crystal & space group & method & largest screened d-shell local moment in the paramagnetic phase [Bohr magnetons] & largest instantaneous d-shell magnetic moment [Bohr magnetons] & quasiparticle mass enhancement factor m*/m$_{b}$ \\
\hline
Fe$_{2}$PtAl$_{3}$ & P4/mmm, No. 123 & PBEsol+DMFT & 0.336 & 1.636 & 1.443 \\